Calculated properties

r2SCAN+rVV10 predicts that Si(100)-(2×1) with one Br on each dimer atom and adsorbed HfCl₄ (coverage 0.85 per nm², intact) (remark: not checked against measurements) has a ΔE_ads (negative means binding) of -0.37 eV.

r2SCAN+rVV10//rev-vdW-DF2 gives Ir(111) with adsorbed HF (remark: the same calculation in rev-vdW-DF2 missed its lab check on binding energies) a harmonic Gibbs free energy of adsorption at 10 Pa and 200 °C of 0.66 eV, a harmonic Gibbs free energy of adsorption at 10 Pa and 300 °C of 0.84 eV and a harmonic Gibbs free energy of adsorption at 10 Pa and 400 °C of 1.01 eV.

ωB97M-V//ωB97X-D3(BJ) predicts that cleavage of free SbO₂Cl⁺ into SbOCl and O with the charge retained on the O fragment (remark: not checked against measurements) has a fragmentation energy at 0 K of 4.94 eV.

optB88-vdW//rev-vdW-DF2 gives SiH3OCH(CH2N(CH3)2)(CH3) adsorbed on Ni/Si-terminated NiSi(010) (axes b < a < c) (remark: the same calculation in rev-vdW-DF2 missed its lab check on binding energies) a harmonic Gibbs free energy of adsorption at 10 Pa and 200 °C of -0.01 eV, a harmonic Gibbs free energy of adsorption at 10 Pa and 300 °C of 0.31 eV and a harmonic Gibbs free energy of adsorption at 10 Pa and 400 °C of 0.62 eV.

r2SCAN on r2SCAN+rVV10 geometries gives intact adsorbed EtI on amorphous HfO2 with 6.7 OH per nm² (coverage 0.84 per nm²) (remark: one small patch, and a learned potential made the glass) a vacuum level with the adsorbate relative to that of the adsorbate-free surface of -0.15 eV.

HSE06 on r2SCAN geometries gives an In atom (bonded to 5 O; to 6 O without the defect; 2.59 Å from the defect) at an O vacancy (charge 0; the missing O was bonded to 2 In, 1 Ga and 1 Zn; nearest metals Zn at 1.8 Å, In at 1.8 Å, Ga at 2.3 Å, In at 2.6 Å and Zn at 3.3 Å) in amorphous In-Ga-Zn-O (In:Ga:Zn = 1:3:6) (remark: such values missed their lab check, which had only other elements; a learned potential made the glass; it may ionize in a larger cell) a C_Q(¹¹⁵In) of 259 MHz.

LAK on r2SCAN geometries gives a Ga atom (bonded to 4 O; to 5 O without the defect; 2.50 Å from the defect) at an O vacancy (charge +2; the missing O was bonded to 2 In and 2 Ga; nearest metals In at 2.3 Å, Ga at 2.5 Å, In at 2.6 Å, Ga at 3.0 Å and Ga at 3.3 Å) in InGaZnO₄ in a low-density amorphous state at 5.53 g/cm³ (remark: such values missed their lab check; a learned potential made the glass) a gallium-71 quadrupolar coupling C_Q of -22.1 MHz.

HSE06 on r2SCAN+rVV10 geometries gives the (100) 180° domain wall in orthorhombic Pca21 Hf₀.₅Zr₀.₅O₂ (with the tetragonal pattern kept and the polar layers in register, cations ordered in planes that alternate along c, at +2% biaxial strain across the polar axis) (remark: not checked against measurements; the cell's two walls differ) a domain wall formation energy per unit area of 139.4 mJ/m² and an Em of the whole wall for one step, with O retained in its cation tetrahedron of 97.0 mJ/m².

r2SCAN+rVV10 gives the reaction Si-O + NH3 → Si-NH2 + H-O of one molecule with one Si-O bond in Si₂₇C₁₈O₄₅H₅₄ supercell representing low-k OSG (SiCOH) with 2 terminal methyls per 3 Si (at one 1.61 Å bond picked as typical, with the attacked Si bonded to 4 O, and the leaving O to 2 Si at an angle of 139° to the bond) (remark: this method missed its lab check on reaction energies; the glass is a bond-switching model) a reaction Gibbs energy at 25 °C and 1 bar partial pressure of each gas of 1.22 eV, a reaction Gibbs energy at 400 °C and 1 bar partial pressure of each gas of 1.82 eV and a reaction Gibbs energy at 900 °C and 1 bar partial pressure of each gas of 2.56 eV.

PBEsol + dilute-defect thermodynamics gives an Al monovacancy in Al₃Ni (space group Pnma, orthorhombic) (site of multiplicity 8 and symmetry 1) (remark: the same calculation in r2SCAN missed its lab check on diffusion in compounds) an apparent activation energy of defect formation at 300 °C in the perfectly stoichiometric compound of 1.60 eV, an Arrhenius formation energy at 300 °C in Al-rich material (0.2 at.% excess Al) of 1.95 eV and an Arrhenius formation energy at 300 °C in Ni-rich material (0.2 at.% excess Ni) of 1.34 eV.

rev-vdW-DF2 predicts that ScCp2Cl adsorbed on Sc/Si-terminated ScSi(010) (axes c < a < b) has a d_max(C-C) within the adsorbate of 1.45 Å and a d(Sc–Cl) in the adsorbate of 2.64 Å.

rev-vdW-DF2//r2SCAN+rVV10 gives the reaction Al(HCOO)* + F* + HCOOH(g) → Al(HCOO)2* + HF(g) at the added Al atom (originally bonded to 5 F) on α-AlF₃(01-12) with a single AlF₃ ad-unit (1.92 nm² cell) (remark: not checked against measurements; a state may be metastable) a reaction energy of the ligand's uptake of -0.79 eV.

harmonic transition-state theory on r2SCAN+rVV10//rev-vdW-DF2 predicts that the reaction CH3NHC* → CH3NC* + H* on W(110) (remark: the same calculation in rev-vdW-DF2 missed its lab check on barriers) has a 200 °C forward rate constant, log10(k/s⁻¹) of 3.6, a 300 °C forward rate constant, log10(k/s⁻¹) of 5.4, a 400 °C forward rate constant, log10(k/s⁻¹) of 6.7 and a base-10 logarithm of the per-site reverse rate constant in s⁻¹ at 300 °C and unit coverages of -3.5.

r2SCAN predicts that a C vacancy near the interface of SiO2 on 4H-SiC(11-20) (5.3 Å into the 4H-SiC from interface 2, at a site bonded to 4 Si) (remark: one site in one model; the same calculation in HSE06 missed its lab check) has an effective correlation energy U (negative for negative-U behavior), charge state +1 of 0.19 eV, an effective correlation energy U (negative for negative-U behavior), charge state 0 of 1.03 eV and an effective correlation energy U (negative for negative-U behavior), charge state -1 of 0.03 eV.

optB88-vdW//rev-vdW-DF2 gives the reaction Al(C2H5)I* → Al(C2H5)* + I* on Al-terminated θ-CuAl2(001) (remark: the same calculation in rev-vdW-DF2 missed its lab check; the saddle has no imaginary mode on a rigid slab) an energy barrier for the surface reaction from the adsorbed initial state of 0.30 eV.

ωB97M-V//ωB97X-D3(BJ) predicts that gaseous Mn(CO)5 (name: pentacarbonylmanganese) (remark: far from the other functionals) has an adiabatic ionization potential of 7.08 eV.

B2GP-PLYP-D3(BJ)//ωB97X-D3(BJ) predicts that the gas-phase dissociative ionization e⁻ + Sn(OH)(Me-amd) → Sn(Me-amd) + OH⁺ + 2 e⁻ (Me-amd: N,N'-dimethylacetamidinato) (remark: not checked against measurements) has a thermodynamic threshold (T = 0 K) of 16.84 eV.

HSE06 on r2SCAN+rVV10 geometries predicts that O-deficient, Sc-doped monoclinic Hf₀.₅Zr₀.₅O₂ (P21/c), 6.25% of cation sites holding Sc and 1.56% of O sites empty for charge neutrality (clamped to the polar phase's (001) plane at -1% biaxial strain, in its own lowest orientation, one quasi-random Hf15Zr15Sc2O63 cell) (remark: not checked against measurements) has a computed Eg (counting any defect levels) of 5.14 eV.

r2SCAN with half a core hole predicts that the mean spectrum of 8 random O atoms in amorphous In-Ga-Zn-O (In:Ga:Zn = 5:1:3) (defect-free, quenched sample 1, 1 eV broadening, energy scale calibrated to ZnO's measured peak) (remark: not checked against measurements; a learned potential made the glass) has an O K-edge XANES peak height (absolute cross section, peak 1 of 2) of 0.99 Mb and a peak absorption cross section at the oxygen K edge (2nd peak out of 2) of 0.91 Mb.

PBE0-D3(BJ)/SMD//B3LYP-D4 with 12 explicit outer waters predicts that the solution-phase reaction HF + [HfF₅(OH)]²⁻ → H₂O + [HfF₆]²⁻ (solvent: water) (remark: not checked against measurements, and ωB97M-V/SMD's mean absolute error on binding constants is 1.8 log units) has a log K at 25 °C of 6.2.

r2SCAN gives Ag on N's site in WN (space group Pm-3m) a partial charge on silver from Bader analysis of -0.15 e, an Ag site moment, m(Ag) of 0.0 μB, a relaxation volume of 10.8 Å3, a minimum Ag-N distance of 2.31 Å and a minimum Ag-W distance of 2.59 Å.

r2SCAN-D4/SMD//B3LYP-D4 predicts that the reaction GeF₃-GeH₃ + HF₂⁻ (Ge-Ge cleavage, aqueous, Ge cluster model) (3 further explicit waters, etchant at 1 mol/L, associative path) (remark: this method missed its lab check) has a ΔG_TS4 relative to the sum of the isolated reactants (transfer of 2 H, T = 25 °C) of 99.5 kJ/mol and a ΔG(separated reactants → product complex) at 25 °C of -15.4 kJ/mol.

RPBE//rev-vdW-DF2 predicts that the reaction Rh(EtCp)(cod)* → Rh(cyclo[CH2CH2CHCHCH2CHCHCH])(EtCp)* + H* on Rh(111) (cod: 1,5-cyclooctadiene) (remark: this method puts whole depositions too far uphill) has a ΔEr (each adsorbed species calculated separately) of -0.25 eV.

rev-vdW-DF2 gives N_Se in free-standing puckered monolayer GeSe (remark: a carrier spreads over the cell; not checked against measurements) a neutral defect formation energy referenced to N₂ gas and solid Se of 1.64 eV.